formula	symmetry	theory	magnetic moment [μ_B/atom]
CoOs2Be3	P63/mmc	GGA-PBE	0.00
Cu2TiCl6	R-3	HSE06 hybrid DFT	0.00